Compound, Case, Functional, Remark, Activation energy from the adsorbed state [eV]
bare TiN(100), "reaction RuCpEt(CO)2 → Ru(C5H5)Et(CO)* + CO* (RuCpEt(CO)2 = dicarbonyl(cyclopentadienyl)(ethyl)ruthenium) at a full inhibitor layer of acetylacetone (enol) (bound by Hacac → C5H7O2* + ½ H2; 3.4 per nm²), 1.78 nm² cell", optB88-vdW//r2SCAN+rVV10, "not checked against measurements; from a constrained structure, not a true saddle; its electronic state is in doubt", 4.19